Relaxed structures from a DFT study of Ag at the Σ7 (321)[-111] symmetric tilt grain boundary in fcc Rh

They can include metastable forms and reference structures, such as a clean host or a free molecule. Learned potentials proposed many of the starting structures, and made any amorphous part.

A periodic cell (AgRh143), relaxed in r2SCAN with the first 24 atoms held:
144
Lattice="8.7772 -4.1051 0 2.1943 8.2103 0 0 0 24.8754" pbc="T T T"
Rh 4.859 -0.434 0.525
Rh 2.664 3.671 0.525
Rh 9.247 3.671 0.525
Rh 2.851 1.184 0.847
Rh 9.433 1.184 0.847
Rh 7.239 5.289 0.847
Rh 9.316 -1.677 1.377
Rh 7.122 2.428 1.377
Rh 4.928 6.534 1.377
Rh 0.515 -0.152 1.903
Rh 7.097 -0.152 1.903
Rh 4.903 3.953 1.903
Rh 3.806 -0.152 22.973
Rh 1.611 3.953 22.973
Rh 8.194 3.953 22.973
Rh 6.025 -1.676 23.498
Rh 3.831 2.429 23.498
Rh 10.413 2.429 23.498
Rh 8.336 -2.921 24.029
Rh 6.142 1.184 24.029
Rh 3.947 5.289 24.029
Rh 1.568 -0.434 24.351
Rh 8.15 -0.434 24.351
Rh 5.956 3.671 24.351
Rh 7.133 -2.769 2.421
Rh 4.939 1.337 2.421
Rh 2.745 5.44 2.42
Rh 4.924 -1.326 2.944
Rh 2.731 2.778 2.944
Rh 9.312 2.779 2.942
Rh 2.727 0.148 3.408
Rh 9.309 0.145 3.408
Rh 7.114 4.252 3.405
Rh 0.542 1.621 3.93
Rh 7.123 1.621 3.933
Rh 4.93 5.726 3.932
Rh 7.123 -1.019 4.436
Rh 4.929 3.087 4.439
Rh 2.737 7.194 4.435
Rh 4.931 0.444 4.963
Rh 2.737 4.556 4.961
Rh 9.318 4.552 4.96
Rh 4.929 -2.199 5.46
Rh 2.736 1.906 5.464
Rh 9.316 1.907 5.456
Rh 2.727 -0.728 5.948
Rh 9.308 -0.727 5.938
Rh 7.113 3.375 5.945
Rh 0.539 0.756 6.48
Rh 7.124 0.751 6.482
Rh 4.932 4.858 6.482
Rh 7.115 -1.88 6.968
Rh 4.922 2.222 6.968
Rh 2.725 6.328 6.961
Rh 4.919 -0.422 7.469
Rh 2.726 3.687 7.462
Rh 9.306 3.689 7.459
Rh 2.719 1.045 7.997
Rh 9.307 1.044 7.981
Rh 7.1 5.14 7.984
Rh 9.298 -1.585 8.468
Rh 7.113 2.502 8.496
Rh 4.917 6.613 8.498
Rh 0.535 -0.132 8.998
Rh 7.132 -0.129 9.04
Rh 4.929 3.981 9.025
Rh 7.087 -2.763 9.477
Rh 4.93 1.345 9.493
Rh 2.736 5.462 9.489
Rh 4.904 -1.316 10.001
Rh 2.746 2.815 9.978
Rh 9.304 2.805 9.994
Rh 2.765 0.157 10.52
Rh 9.345 0.231 10.518
Rh 7.128 4.266 10.527
Ag 0.559 1.738 11.126
Rh 7.126 1.687 11.074
Rh 4.939 5.802 11.08
Rh 6.925 -1.189 11.631
Rh 4.8 2.935 11.598
Rh 2.613 7.059 11.605
Rh 4.986 0.453 11.914
Rh 9.35 4.516 11.912
Rh 2.807 4.564 11.898
Rh 8.336 0.394 12.945
Rh 1.787 0.386 12.998
Rh 6.132 4.519 12.965
Rh 3.778 -1.209 13.307
Rh 8.127 2.88 13.295
Rh 1.632 2.963 13.393
Rh 6.064 -2.456 13.846
Rh 3.881 1.664 13.841
Rh 1.669 5.759 13.833
Rh 6.091 0.128 14.331
Rh 3.893 4.244 14.336
Rh 10.484 4.237 14.333
Rh 8.256 -1.354 14.862
Rh 6.053 2.757 14.88
Rh 3.864 6.853 14.883
Rh 1.675 1.305 15.405
Rh 8.255 1.309 15.384
Rh 6.067 5.41 15.397
Rh 3.875 -0.162 15.858
Rh 1.675 3.945 15.882
Rh 8.264 3.942 15.855
Rh 6.061 -1.629 16.385
Rh 3.864 2.475 16.388
Rh 10.446 2.477 16.38
Rh 8.246 -3.098 16.882
Rh 6.051 1.006 16.882
Rh 3.859 5.114 16.887
Rh 1.66 -0.454 17.418
Rh 8.242 -0.452 17.41
Rh 6.049 3.653 17.414
Rh 1.658 2.195 17.921
Rh 8.241 2.194 17.908
Rh 6.048 6.3 17.913
Rh 3.86 0.726 18.396
Rh 1.666 4.833 18.394
Rh 8.249 4.832 18.394
Rh 6.043 -0.753 18.931
Rh 3.849 3.352 18.935
Rh 10.43 3.351 18.931
Rh 8.243 -2.224 19.415
Rh 6.05 1.882 19.414
Rh 3.856 5.986 19.416
Rh 1.659 0.424 19.917
Rh 8.243 0.425 19.914
Rh 6.048 4.529 19.916
Rh 3.851 -1.035 20.439
Rh 1.657 3.072 20.44
Rh 8.24 3.07 20.436
Rh 6.04 -2.5 20.943
Rh 3.847 1.604 20.945
Rh 1.652 5.712 20.946
Rh 6.029 0.135 21.471
Rh 3.834 4.24 21.472
Rh 10.416 4.24 21.471
Rh 8.223 -1.335 21.931
Rh 6.03 2.769 21.931
Rh 3.835 6.875 21.932
Rh 1.652 1.329 22.453
Rh 8.235 1.329 22.453
Rh 6.041 5.434 22.454

A periodic cell (AgRh143), relaxed in r2SCAN with the first 24 atoms held:
144
Lattice="8.7772 -4.1051 0 2.1943 8.2103 0 0 0 24.8754" pbc="T T T"
Rh 4.859 -0.434 0.525
Rh 2.664 3.671 0.525
Rh 9.247 3.671 0.525
Rh 2.851 1.184 0.847
Rh 9.433 1.184 0.847
Rh 7.239 5.289 0.847
Rh 9.316 -1.677 1.377
Rh 7.122 2.428 1.377
Rh 4.928 6.534 1.377
Rh 0.515 -0.152 1.903
Rh 7.097 -0.152 1.903
Rh 4.903 3.953 1.903
Rh 3.806 -0.152 22.973
Rh 1.611 3.953 22.973
Rh 8.194 3.953 22.973
Rh 6.025 -1.676 23.498
Rh 3.831 2.429 23.498
Rh 10.413 2.429 23.498
Rh 8.336 -2.921 24.029
Rh 6.142 1.184 24.029
Rh 3.947 5.289 24.029
Rh 1.568 -0.434 24.351
Rh 8.15 -0.434 24.351
Rh 5.956 3.671 24.351
Rh 7.136 -2.77 2.419
Rh 4.94 1.333 2.422
Rh 2.747 5.438 2.423
Rh 4.928 -1.328 2.946
Rh 2.735 2.775 2.945
Rh 9.315 2.781 2.947
Rh 2.731 0.143 3.405
Rh 9.315 0.143 3.407
Rh 7.118 4.251 3.403
Rh 0.548 1.618 3.934
Rh 7.133 1.62 3.926
Rh 4.937 5.719 3.932
Rh 7.133 -1.024 4.438
Rh 4.938 3.081 4.441
Rh 2.749 7.185 4.439
Rh 4.94 0.438 4.963
Rh 2.746 4.541 4.964
Rh 9.329 4.539 4.957
Rh 4.94 -2.206 5.462
Rh 2.747 1.897 5.465
Rh 9.33 1.896 5.462
Rh 2.729 -0.743 5.949
Rh 7.125 3.371 5.948
Rh 9.314 -0.737 5.959
Rh 0.554 0.744 6.484
Rh 7.134 0.753 6.458
Rh 4.944 4.85 6.486
Rh 7.129 -1.91 6.946
Rh 4.941 2.21 6.973
Rh 2.74 6.319 6.969
Rh 4.906 -0.437 7.461
Rh 2.741 3.673 7.472
Rh 9.321 3.675 7.467
Rh 2.74 1.029 7.994
Rh 9.348 1.045 7.978
Rh 7.135 5.155 7.999
Rh 9.35 -1.633 8.499
Rh 7.123 2.541 8.495
Rh 4.932 6.601 8.507
Rh 0.559 -0.141 9.03
Rh 4.943 3.975 9.035
Ag 7.137 -0.133 9.081
Rh 7.14 -2.818 9.507
Rh 4.904 1.372 9.501
Rh 2.749 5.438 9.492
Rh 2.729 2.78 10.023
Rh 9.311 2.758 10.009
Rh 4.895 -1.346 10.05
Rh 2.767 0.161 10.541
Rh 7.159 4.266 10.541
Rh 9.393 0.171 10.575
Rh 0.539 1.684 11.061
Rh 7.149 1.729 11.125
Rh 4.938 5.79 11.072
Rh 4.815 2.926 11.61
Rh 2.628 7.027 11.593
Rh 6.985 -1.225 11.663
Rh 5.022 0.441 11.906
Rh 2.826 4.546 11.921
Rh 9.396 4.51 11.923
Rh 1.722 0.431 12.961
Rh 8.309 0.424 12.966
Rh 6.118 4.536 12.967
Rh 3.74 -1.181 13.289
Rh 1.54 2.917 13.287
Rh 8.118 2.915 13.312
Rh 6.046 -2.444 13.835
Rh 3.852 1.665 13.819
Rh 1.658 5.773 13.823
Rh 6.066 0.144 14.34
Rh 10.456 4.249 14.343
Rh 3.873 4.253 14.337
Rh 8.228 -1.338 14.87
Rh 6.029 2.768 14.872
Rh 3.84 6.874 14.864
Rh 1.656 1.323 15.386
Rh 8.239 1.322 15.393
Rh 6.044 5.43 15.387
Rh 3.852 -0.146 15.85
Rh 1.658 3.957 15.851
Rh 8.241 3.957 15.859
Rh 6.036 -1.618 16.382
Rh 3.841 2.487 16.375
Rh 10.426 2.487 16.378
Rh 8.227 -3.085 16.883
Rh 6.032 1.02 16.882
Rh 3.839 5.126 16.88
Rh 1.643 -0.439 17.405
Rh 8.226 -0.44 17.408
Rh 6.031 3.666 17.407
Rh 1.642 2.206 17.907
Rh 8.225 2.205 17.91
Rh 6.031 6.311 17.908
Rh 3.845 0.737 18.391
Rh 1.652 4.842 18.391
Rh 8.234 4.842 18.394
Rh 6.029 -0.744 18.929
Rh 3.835 3.361 18.927
Rh 10.418 3.361 18.928
Rh 8.232 -2.215 19.412
Rh 6.037 1.891 19.411
Rh 3.844 5.996 19.411
Rh 1.649 0.431 19.912
Rh 8.232 0.431 19.913
Rh 6.037 4.537 19.913
Rh 3.842 -1.028 20.436
Rh 1.648 3.077 20.436
Rh 8.231 3.077 20.437
Rh 6.033 -2.494 20.943
Rh 3.839 1.611 20.941
Rh 1.644 5.716 20.942
Rh 6.022 0.14 21.469
Rh 3.828 4.244 21.468
Rh 10.411 4.244 21.469
Rh 8.219 -1.332 21.93
Rh 6.024 2.774 21.93
Rh 3.83 6.878 21.93
Rh 1.649 1.331 22.451
Rh 8.232 1.331 22.452
Rh 6.037 5.436 22.452

A periodic cell (AgRh143), relaxed in r2SCAN with the first 24 atoms held:
144
Lattice="8.7772 -4.1051 0 2.1943 8.2103 0 0 0 24.8754" pbc="T T T"
Rh 4.859 -0.434 0.525
Rh 2.664 3.671 0.525
Rh 9.247 3.671 0.525
Rh 2.851 1.184 0.847
Rh 9.433 1.184 0.847
Rh 7.239 5.289 0.847
Rh 9.316 -1.677 1.377
Rh 7.122 2.428 1.377
Rh 4.928 6.534 1.377
Rh 0.515 -0.152 1.903
Rh 7.097 -0.152 1.903
Rh 4.903 3.953 1.903
Rh 3.806 -0.152 22.973
Rh 1.611 3.953 22.973
Rh 8.194 3.953 22.973
Rh 6.025 -1.676 23.498
Rh 3.831 2.429 23.498
Rh 10.413 2.429 23.498
Rh 8.336 -2.921 24.029
Rh 6.142 1.184 24.029
Rh 3.947 5.289 24.029
Rh 1.568 -0.434 24.351
Rh 8.15 -0.434 24.351
Rh 5.956 3.671 24.351
Rh 7.139 -2.77 2.418
Rh 4.945 1.334 2.421
Rh 2.752 5.438 2.42
Rh 4.933 -1.33 2.945
Rh 2.739 2.776 2.946
Rh 9.321 2.773 2.947
Rh 2.738 0.142 3.404
Rh 9.32 0.141 3.402
Rh 7.125 4.247 3.405
Rh 0.557 1.615 3.93
Rh 7.137 1.615 3.931
Rh 4.944 5.72 3.933
Rh 7.143 -1.025 4.439
Rh 4.947 3.079 4.44
Rh 2.753 7.188 4.44
Rh 4.95 0.437 4.961
Rh 2.757 4.54 4.962
Rh 9.337 4.545 4.955
Rh 4.951 -2.211 5.46
Rh 2.757 1.897 5.462
Rh 9.34 1.899 5.454
Rh 2.756 -0.74 5.944
Rh 9.333 -0.739 5.944
Rh 7.136 3.366 5.946
Rh 0.568 0.735 6.471
Rh 7.151 0.745 6.48
Rh 4.955 4.846 6.484
Rh 7.142 -1.89 6.964
Rh 4.95 2.213 6.968
Rh 2.754 6.313 6.962
Rh 4.943 -0.437 7.467
Rh 2.749 3.671 7.479
Rh 9.338 3.675 7.457
Rh 2.758 1.029 7.992
Rh 9.347 1.033 7.965
Rh 7.147 5.132 7.991
Rh 9.348 -1.628 8.474
Rh 7.156 2.489 8.503
Rh 4.96 6.603 8.493
Rh 0.58 -0.144 9.011
Rh 7.132 -0.144 9.002
Rh 4.97 3.965 9.029
Rh 7.166 -2.762 9.49
Rh 4.967 1.329 9.487
Rh 2.808 5.447 9.48
Rh 4.953 -1.326 10.008
Rh 2.782 2.762 10.006
Rh 9.332 2.826 9.972
Rh 2.791 0.158 10.539
Rh 7.174 4.271 10.54
Ag 9.342 0.173 10.615
Rh 0.561 1.601 11.037
Rh 7.13 1.715 11.076
Rh 4.977 5.796 11.052
Rh 7.002 -1.215 11.623
Rh 4.845 2.91 11.593
Rh 2.635 7.008 11.586
Rh 5.029 0.425 11.92
Rh 2.895 4.531 11.941
Rh 9.402 4.524 11.924
Rh 1.714 0.434 12.967
Rh 8.217 0.435 13.014
Rh 6.097 4.538 12.969
Rh 3.719 -1.179 13.289
Rh 1.508 2.935 13.275
Rh 8.104 2.924 13.302
Rh 6.029 -2.433 13.822
Rh 3.831 1.68 13.813
Rh 1.632 5.76 13.804
Rh 10.438 4.246 14.341
Rh 6.02 0.144 14.374
Rh 3.861 4.252 14.362
Rh 8.205 -1.343 14.878
Rh 6.013 2.77 14.872
Rh 3.813 6.871 14.862
Rh 1.634 1.329 15.383
Rh 8.218 1.33 15.404
Rh 6.028 5.436 15.389
Rh 1.639 3.962 15.848
Rh 3.826 -0.143 15.854
Rh 8.225 3.962 15.857
Rh 6.016 -1.619 16.388
Rh 3.824 2.49 16.378
Rh 10.408 2.487 16.377
Rh 8.212 -3.086 16.887
Rh 6.013 1.023 16.893
Rh 3.824 5.13 16.885
Rh 1.625 -0.437 17.406
Rh 8.211 -0.439 17.411
Rh 6.017 3.669 17.409
Rh 1.629 2.208 17.907
Rh 8.212 2.208 17.914
Rh 6.016 6.315 17.91
Rh 3.831 0.739 18.394
Rh 1.639 4.843 18.392
Rh 8.222 4.842 18.396
Rh 6.017 -0.743 18.931
Rh 3.824 3.363 18.927
Rh 10.405 3.36 18.929
Rh 8.222 -2.213 19.413
Rh 6.028 1.894 19.415
Rh 3.833 5.998 19.412
Rh 1.639 0.433 19.913
Rh 8.223 0.433 19.915
Rh 6.028 4.538 19.914
Rh 3.833 -1.027 20.439
Rh 1.64 3.078 20.436
Rh 8.222 3.078 20.441
Rh 6.026 -2.493 20.944
Rh 3.831 1.613 20.942
Rh 1.637 5.717 20.942
Rh 6.017 0.14 21.469
Rh 3.823 4.245 21.468
Rh 10.406 4.245 21.469
Rh 8.215 -1.332 21.931
Rh 6.019 2.774 21.933
Rh 3.826 6.879 21.931
Rh 1.646 1.331 22.452
Rh 8.229 1.331 22.454
Rh 6.035 5.437 22.453

A periodic cell (AgRh143), relaxed in r2SCAN with the first 24 atoms held:
144
Lattice="8.7772 -4.1051 0 2.1943 8.2103 0 0 0 24.8754" pbc="T T T"
Rh 4.859 -0.434 0.525
Rh 2.664 3.671 0.525
Rh 9.247 3.671 0.525
Rh 2.851 1.184 0.847
Rh 9.433 1.184 0.847
Rh 7.239 5.289 0.847
Rh 9.316 -1.677 1.377
Rh 7.122 2.428 1.377
Rh 4.928 6.534 1.377
Rh 0.515 -0.152 1.903
Rh 7.097 -0.152 1.903
Rh 4.903 3.953 1.903
Rh 3.806 -0.152 22.973
Rh 1.611 3.953 22.973
Rh 8.194 3.953 22.973
Rh 6.025 -1.676 23.498
Rh 3.831 2.429 23.498
Rh 10.413 2.429 23.498
Rh 8.336 -2.921 24.029
Rh 6.142 1.184 24.029
Rh 3.947 5.289 24.029
Rh 1.568 -0.434 24.351
Rh 8.15 -0.434 24.351
Rh 5.956 3.671 24.351
Rh 7.135 -2.773 2.422
Rh 4.941 1.332 2.423
Rh 2.747 5.436 2.427
Rh 4.927 -1.332 2.944
Rh 2.733 2.772 2.942
Rh 9.314 2.774 2.945
Rh 2.732 0.14 3.405
Rh 9.311 0.139 3.403
Rh 7.118 4.245 3.407
Rh 0.548 1.614 3.934
Rh 7.13 1.613 3.934
Rh 4.939 5.723 3.935
Rh 7.131 -1.027 4.438
Rh 4.939 3.077 4.438
Rh 2.743 7.186 4.438
Rh 2.746 4.543 4.948
Rh 4.94 0.434 4.963
Rh 9.327 4.537 4.961
Rh 4.944 -2.212 5.466
Rh 2.744 1.893 5.462
Rh 9.327 1.891 5.465
Rh 2.736 -0.747 5.948
Rh 9.319 -0.742 5.947
Rh 7.124 3.359 5.948
Rh 0.551 0.739 6.48
Rh 7.136 0.735 6.486
Rh 4.941 4.84 6.483
Rh 7.12 -1.904 6.968
Rh 4.924 2.208 6.976
Rh 2.736 6.312 6.969
Rh 2.733 3.68 7.439
Rh 4.934 -0.443 7.469
Rh 9.321 3.664 7.47
Rh 2.744 0.998 7.967
Rh 9.328 1.015 8.002
Rh 7.127 5.124 7.992
Rh 9.292 -1.618 8.483
Rh 7.131 2.485 8.498
Rh 4.932 6.585 8.498
Rh 0.562 -0.131 9.027
Rh 7.146 -0.149 9.032
Rh 4.964 3.962 9.006
Rh 7.131 -2.78 9.495
Rh 4.982 1.296 9.491
Rh 2.745 5.45 9.495
Rh 4.929 -1.34 10.014
Rh 9.318 2.774 10.006
Ag 2.731 2.725 10.058
Rh 7.155 4.249 10.538
Rh 2.765 0.08 10.554
Rh 9.324 0.172 10.565
Rh 0.506 1.64 11.084
Rh 7.145 1.671 11.063
Rh 4.945 5.745 11.058
Rh 7.01 -1.181 11.596
Rh 4.872 2.951 11.628
Rh 2.626 7.042 11.591
Rh 5.01 0.444 11.914
Rh 9.38 4.536 11.919
Rh 2.811 4.577 11.947
Rh 1.732 0.436 12.967
Rh 8.302 0.433 12.976
Rh 6.138 4.553 12.98
Rh 3.738 -1.177 13.291
Rh 1.528 2.921 13.274
Rh 8.121 2.919 13.295
Rh 6.054 -2.416 13.832
Rh 3.851 1.683 13.818
Rh 1.65 5.785 13.838
Rh 6.065 0.158 14.342
Rh 3.885 4.261 14.346
Rh 10.458 4.262 14.337
Rh 8.228 -1.327 14.875
Rh 6.033 2.778 14.871
Rh 3.837 6.883 14.867
Rh 1.658 1.338 15.385
Rh 8.242 1.335 15.394
Rh 6.048 5.444 15.394
Rh 1.663 3.967 15.849
Rh 3.852 -0.137 15.851
Rh 8.244 3.969 15.852
Rh 6.039 -1.607 16.382
Rh 3.843 2.495 16.378
Rh 10.427 2.498 16.381
Rh 8.229 -3.076 16.883
Rh 6.034 1.03 16.883
Rh 3.841 5.136 16.883
Rh 1.644 -0.43 17.407
Rh 8.228 -0.431 17.41
Rh 6.033 3.674 17.409
Rh 1.644 2.214 17.909
Rh 8.226 2.214 17.91
Rh 6.033 6.32 17.911
Rh 3.846 0.743 18.392
Rh 1.653 4.849 18.392
Rh 8.235 4.849 18.393
Rh 6.03 -0.737 18.93
Rh 3.836 3.367 18.928
Rh 10.419 3.368 18.931
Rh 8.233 -2.208 19.411
Rh 6.039 1.897 19.412
Rh 3.845 6.003 19.412
Rh 1.65 0.437 19.913
Rh 8.233 0.437 19.914
Rh 6.038 4.542 19.913
Rh 3.843 -1.023 20.438
Rh 1.649 3.081 20.436
Rh 8.232 3.082 20.437
Rh 6.034 -2.491 20.943
Rh 3.84 1.615 20.942
Rh 1.645 5.72 20.942
Rh 6.023 0.143 21.47
Rh 3.829 4.247 21.469
Rh 10.412 4.248 21.47
Rh 8.22 -1.329 21.931
Rh 6.025 2.776 21.931
Rh 3.831 6.881 21.931
Rh 1.65 1.333 22.452
Rh 8.232 1.333 22.452
Rh 6.038 5.438 22.452

A periodic cell (AgRh143), relaxed in r2SCAN with the first 24 atoms held:
144
Lattice="8.7772 -4.1051 0 2.1943 8.2103 0 0 0 24.8754" pbc="T T T"
Rh 4.859 -0.434 0.525
Rh 2.664 3.671 0.525
Rh 9.247 3.671 0.525
Rh 2.851 1.184 0.847
Rh 9.433 1.184 0.847
Rh 7.239 5.289 0.847
Rh 9.316 -1.677 1.377
Rh 7.122 2.428 1.377
Rh 4.928 6.534 1.377
Rh 0.515 -0.152 1.903
Rh 7.097 -0.152 1.903
Rh 4.903 3.953 1.903
Rh 3.806 -0.152 22.973
Rh 1.611 3.953 22.973
Rh 8.194 3.953 22.973
Rh 6.025 -1.676 23.498
Rh 3.831 2.429 23.498
Rh 10.413 2.429 23.498
Rh 8.336 -2.921 24.029
Rh 6.142 1.184 24.029
Rh 3.947 5.289 24.029
Rh 1.568 -0.434 24.351
Rh 8.15 -0.434 24.351
Rh 5.956 3.671 24.351
Rh 7.135 -2.771 2.419
Rh 4.94 1.334 2.42
Rh 2.746 5.438 2.422
Rh 4.926 -1.33 2.943
Rh 2.731 2.774 2.944
Rh 9.314 2.774 2.944
Rh 2.729 0.141 3.406
Rh 9.311 0.141 3.406
Rh 7.118 4.248 3.405
Rh 0.543 1.612 3.937
Rh 7.128 1.615 3.931
Rh 4.933 5.72 3.934
Rh 7.128 -1.025 4.437
Rh 4.933 3.08 4.438
Rh 2.74 7.185 4.439
Rh 4.934 0.436 4.96
Rh 2.741 4.541 4.961
Rh 9.323 4.541 4.959
Rh 4.934 -2.209 5.46
Rh 2.739 1.898 5.466
Rh 9.324 1.895 5.464
Rh 2.732 -0.741 5.949
Rh 9.313 -0.74 5.947
Rh 7.119 3.366 5.941
Rh 0.548 0.742 6.482
Rh 7.129 0.739 6.477
Rh 4.934 4.847 6.484
Rh 7.12 -1.892 6.965
Rh 4.93 2.21 6.965
Rh 2.731 6.317 6.969
Rh 4.926 -0.437 7.466
Rh 2.728 3.662 7.462
Rh 9.312 3.674 7.462
Rh 2.735 1.019 7.992
Rh 9.317 1.03 7.993
Rh 7.119 5.133 7.988
Rh 9.317 -1.613 8.505
Rh 7.107 2.491 8.486
Rh 4.918 6.592 8.509
Rh 0.549 -0.138 9.014
Rh 7.137 -0.138 9.018
Rh 4.929 3.961 9.018
Rh 7.134 -2.774 9.486
Rh 4.944 1.326 9.485
Rh 2.734 5.404 9.48
Rh 4.926 -1.325 10.002
Rh 2.727 2.758 10.007
Rh 9.259 2.788 9.966
Rh 2.775 0.149 10.525
Rh 9.361 0.166 10.542
Rh 7.133 4.264 10.524
Rh 0.549 1.689 11.082
Rh 7.142 1.674 11.065
Rh 4.961 5.757 11.059
Rh 7.019 -1.147 11.57
Rh 4.845 2.916 11.58
Ag 2.573 7.04 11.648
Rh 5.006 0.432 11.914
Rh 2.841 4.467 11.915
Rh 9.329 4.597 11.903
Rh 8.318 0.431 12.967
Rh 1.812 0.477 12.96
Rh 6.14 4.523 12.967
Rh 3.746 -1.203 13.283
Rh 1.54 2.922 13.319
Rh 8.155 2.914 13.298
Rh 6.051 -2.426 13.845
Rh 3.886 1.697 13.836
Rh 1.663 5.699 13.891
Rh 6.074 0.154 14.336
Rh 10.475 4.248 14.314
Rh 3.893 4.261 14.341
Rh 3.847 6.888 14.849
Rh 8.231 -1.337 14.871
Rh 6.053 2.77 14.872
Rh 1.667 1.328 15.404
Rh 8.246 1.319 15.398
Rh 6.055 5.435 15.39
Rh 8.261 3.962 15.85
Rh 3.863 -0.14 15.85
Rh 1.668 3.951 15.882
Rh 6.045 -1.613 16.381
Rh 3.858 2.496 16.385
Rh 10.438 2.494 16.38
Rh 8.24 -3.083 16.881
Rh 6.042 1.022 16.885
Rh 3.851 5.139 16.883
Rh 1.652 -0.435 17.409
Rh 8.234 -0.439 17.416
Rh 6.044 3.671 17.406
Rh 1.653 2.21 17.914
Rh 8.235 2.21 17.91
Rh 6.039 6.316 17.91
Rh 3.853 0.74 18.394
Rh 1.659 4.847 18.4
Rh 8.244 4.845 18.391
Rh 6.036 -0.741 18.93
Rh 3.844 3.367 18.931
Rh 10.426 3.364 18.931
Rh 8.239 -2.214 19.414
Rh 6.045 1.895 19.412
Rh 3.851 6 19.415
Rh 1.655 0.431 19.918
Rh 8.237 0.435 19.917
Rh 6.044 4.54 19.913
Rh 3.847 -1.026 20.438
Rh 1.654 3.079 20.438
Rh 8.236 3.08 20.436
Rh 6.037 -2.492 20.942
Rh 3.844 1.613 20.942
Rh 1.648 5.718 20.944
Rh 6.026 0.141 21.471
Rh 3.832 4.245 21.471
Rh 10.414 4.246 21.472
Rh 8.222 -1.331 21.931
Rh 6.028 2.775 21.93
Rh 3.833 6.878 21.933
Rh 1.652 1.332 22.453
Rh 8.234 1.333 22.453
Rh 6.04 5.437 22.453

A periodic cell (AgRh143), relaxed in r2SCAN with the first 24 atoms held:
144
Lattice="8.7772 -4.1051 0 2.1943 8.2103 0 0 0 24.8754" pbc="T T T"
Rh 4.859 -0.434 0.525
Rh 2.664 3.671 0.525
Rh 9.247 3.671 0.525
Rh 2.851 1.184 0.847
Rh 9.433 1.184 0.847
Rh 7.239 5.289 0.847
Rh 9.316 -1.677 1.377
Rh 7.122 2.428 1.377
Rh 4.928 6.534 1.377
Rh 0.515 -0.152 1.903
Rh 7.097 -0.152 1.903
Rh 4.903 3.953 1.903
Rh 3.806 -0.152 22.973
Rh 1.611 3.953 22.973
Rh 8.194 3.953 22.973
Rh 6.025 -1.676 23.498
Rh 3.831 2.429 23.498
Rh 10.413 2.429 23.498
Rh 8.336 -2.921 24.029
Rh 6.142 1.184 24.029
Rh 3.947 5.289 24.029
Rh 1.568 -0.434 24.351
Rh 8.15 -0.434 24.351
Rh 5.956 3.671 24.351
Rh 7.135 -2.771 2.422
Rh 4.942 1.333 2.422
Rh 2.748 5.439 2.42
Rh 4.927 -1.33 2.945
Rh 2.733 2.776 2.943
Rh 9.315 2.776 2.944
Rh 2.732 0.146 3.408
Rh 9.314 0.143 3.406
Rh 7.121 4.247 3.407
Rh 0.547 1.615 3.931
Rh 7.131 1.617 3.931
Rh 4.94 5.721 3.935
Rh 7.133 -1.027 4.436
Rh 4.94 3.083 4.439
Rh 2.745 7.189 4.431
Rh 4.948 0.437 4.962
Rh 2.746 4.541 4.958
Rh 9.329 4.541 4.966
Rh 4.942 -2.212 5.465
Rh 2.748 1.89 5.457
Rh 9.328 1.897 5.46
Rh 2.742 -0.737 5.945
Rh 9.319 -0.738 5.941
Rh 7.129 3.365 5.949
Rh 0.555 0.747 6.487
Rh 7.126 0.736 6.478
Rh 4.938 4.85 6.495
Rh 2.741 6.332 6.925
Rh 7.131 -1.894 6.97
Rh 4.936 2.211 6.968
Rh 2.739 3.64 7.436
Rh 4.939 -0.432 7.47
Rh 9.332 3.665 7.477
Rh 2.744 1.03 7.995
Rh 9.281 1.017 7.978
Rh 7.135 5.132 7.998
Rh 9.331 -1.593 8.508
Rh 7.131 2.489 8.5
Rh 4.973 6.618 8.488
Rh 0.558 -0.095 9.029
Rh 7.14 -0.14 9.033
Rh 4.979 3.945 9.021
Rh 7.139 -2.768 9.496
Rh 4.945 1.331 9.492
Ag 2.751 5.435 9.457
Rh 4.936 -1.331 10.015
Rh 2.735 2.753 10.042
Rh 9.289 2.799 10.014
Rh 2.776 0.149 10.538
Rh 7.156 4.265 10.546
Rh 9.324 0.138 10.573
Rh 0.557 1.669 11.074
Rh 7.143 1.681 11.068
Rh 4.964 5.809 11.107
Rh 7.021 -1.183 11.6
Rh 4.836 2.921 11.588
Rh 2.624 7.017 11.646
Rh 5.017 0.433 11.915
Rh 2.849 4.53 11.936
Rh 9.4 4.541 11.916
Rh 1.736 0.435 12.969
Rh 8.3 0.434 12.977
Rh 6.118 4.532 12.977
Rh 3.745 -1.18 13.304
Rh 1.531 2.921 13.296
Rh 8.127 2.92 13.293
Rh 6.049 -2.433 13.822
Rh 3.851 1.678 13.818
Rh 1.651 5.769 13.828
Rh 6.062 0.15 14.343
Rh 3.872 4.255 14.349
Rh 10.456 4.252 14.338
Rh 8.223 -1.336 14.872
Rh 6.033 2.77 14.87
Rh 3.837 6.875 14.867
Rh 1.654 1.327 15.39
Rh 8.235 1.327 15.395
Rh 6.045 5.432 15.394
Rh 3.85 -0.144 15.854
Rh 1.657 3.96 15.856
Rh 8.243 3.962 15.853
Rh 6.035 -1.615 16.38
Rh 3.842 2.488 16.38
Rh 10.424 2.489 16.379
Rh 8.227 -3.083 16.882
Rh 6.031 1.023 16.884
Rh 3.838 5.128 16.883
Rh 1.642 -0.437 17.408
Rh 8.224 -0.438 17.41
Rh 6.031 3.668 17.409
Rh 1.642 2.208 17.91
Rh 8.225 2.208 17.911
Rh 6.03 6.314 17.911
Rh 3.845 0.738 18.394
Rh 1.651 4.843 18.393
Rh 8.234 4.844 18.393
Rh 6.028 -0.743 18.93
Rh 3.835 3.363 18.929
Rh 10.417 3.362 18.928
Rh 8.232 -2.213 19.412
Rh 6.037 1.892 19.412
Rh 3.843 5.998 19.413
Rh 1.648 0.433 19.914
Rh 8.231 0.433 19.914
Rh 6.037 4.538 19.914
Rh 3.842 -1.027 20.438
Rh 1.648 3.078 20.437
Rh 8.231 3.078 20.438
Rh 6.033 -2.493 20.942
Rh 3.839 1.612 20.943
Rh 1.644 5.717 20.942
Rh 6.022 0.14 21.469
Rh 3.828 4.245 21.469
Rh 10.411 4.245 21.469
Rh 8.219 -1.331 21.931
Rh 6.025 2.774 21.931
Rh 3.83 6.879 21.931
Rh 1.649 1.332 22.453
Rh 8.232 1.332 22.453
Rh 6.038 5.437 22.453
